First-principles data

formula, space group, method, result
monoclinic In2GaAlO6, Cm, DFT-r2SCAN, average volume per atom 12.1 Å³/atom
LiLa2SbO6, P21/c, DFT-HSE06, calculated band gap 6.07 eV